Calculated properties

Compound & Symmetry & Case & Functional & Remark & Result \\
\hline
NiAgCuAl & Pmmm & (001) biaxial strain, ε = +3% & HSE12s & - & mean density of states in a window of roughly ±0.2 eV centred on E$_F$ 0.295 states/eV per atom; Fermi-surface average of v$_F$ 8.966 10⁵ m/s \\
Au$_2$Pd$_2$SnBi & Cmcm & - & DFT (r2SCAN) & - & cell volume per atom 20.0 Å³/atom \\
LaCu$_4$Sn$_2$ & I4/mcm & in the SrCu$_4$Sn$_2$ lattice & DFT (PBEsol) & - & average nearest-neighbor distance ⟨d$_{NN}$⟩ 2.637 angstrom; avg. NN distance at the La site (18 neighbors) 3.458 angstrom \\
Cd$_2$OTe & I$\bar{4}$2d & (100) biaxial strain, ε = +0.75% & DFT (r2SCAN) & - & ΔE vs. the undeformed cell 0.324 meV per atom; ⟨σ$_∥$⟩ (tension positive) 0.317 GPa \\
InZrSc$_5$Sn & Amm2 & - & MACE-MPA-0 (machine-learned potential) & - & cell volume per atom 22.8 Å³/atom \\
Ir2Cu2Al3 & I4mm & - & PET-OMat-S (machine-learned potential) & - & lowest Γ-point phonon frequency excluding acoustic modes (imaginary reported as negative) 76.97 cm-1 \\
MgTiS$_3$ & C2/c & - & SCAN & doubtful: it includes the strain energy of another functional's geometry & E$_{form}$ -1.43 eV per atom \\
Pt$_3$Pb$_7$ & Im$\bar{3}$m & - & DFT (PBEsol) & - & cell volume per atom 24.7 Å³/atom \\
Sc$_4$Ag$_2$NiAl & R$\bar{3}$m & - & DFT (PBEsol) & - & bulk modulus K 95 GPa \\
stannite Cu2HgSnSe4 & I-42m & -1.2% biaxial strain in the (001) plane & DFT (r2SCAN) & - & ΔE vs. the undeformed cell 1.445 meV per atom; ⟨σ$_∥$⟩ (tension positive) -0.727 GPa \\
Y$_3$Ni$_3$Cd$_2$N$_2$ & R$\bar{3}$m & in the Y$_3$Ni$_3$Zn$_2$N$_2$ lattice & PBEsol+DMFT & - & long-time d-shell moment in the paramagnet (maximum over sites) 0.070 Bohr magnetons; max. d-shell μ$_{inst}$ 1.001 Bohr magnetons; effective mass enhancement 1.212 \\
Pt2Cu3 & I4/mmm & - & DFT (r2SCAN) & - & bulk modulus K 202 GPa \\
CsRb$_2$Au$_3$Sb$_2$ & R$\bar{3}$m & - & DFT (PBEsol) & doubtful & direction-averaged optical dielectric constant 9.200; zero-frequency electronic refractive index (directional average) 3.033 \\
C$_6$H$_{18}$B$_3$Cl$_6$N$_3$Si$_3$ & R3c & - & HSE06+D3(BJ) & - & calculated energy band gap 6.73 eV \\
MnRh4Au & P-1 & - & SevenNet-l3i5 (machine-learned potential) & - & cell volume per atom 14.7 Å³/atom \\
SnGeO$_4$ & Cmmm & - & SevenNet-0 (machine-learned potential) & - & cell volume per atom 11.1 Å³/atom \\
Ca$_2$RhZnO$_6$ & C2/m & P = 5 GPa & hybrid DFT (HSE06) & - & calculated energy band gap 0.79 eV \\
PbGe$_3$Te$_4$ & Cm & - & DFT (PBEsol) & - & ΔE relative to the R3m configuration -21.61 meV per atom \\
UCu$_2$Si$_2$ & P4/nmm & (100) biaxial strain, ε = +1% & SevenNet-l3i5 (machine-learned potential) & - & ΔE vs. the undeformed cell 1.811 meV per atom; ⟨σ$_∥$⟩ (tension positive) 1.853 GPa \\
FeBaSeO6 & C2 & two-up, two-down spin sequence & PBE0 & - & net magnetic moment μ 0.00 μB per atom \\
Pb5SnS3Te3 & P3m1 & - & DFT (r2SCAN) & - & E$_{form}$ -0.52 eV per atom \\
BaHf$_2$O$_6$Sr & R3m, rhombohedral & using the BaSrTi$_2$O$_6$ cell parameters & HISS & - & calculated energy band gap 6.34 eV \\
Nb$_4$TaC$_5$ & I4/m & - & hybrid DFT (HSE06) & - & calculated energy band gap 0.00 eV \\
K$_3$OsS$_4$ & I4/mmm & - & hybrid DFT (HSE06) & - & net magnetic moment μ 0.13 μB per atom \\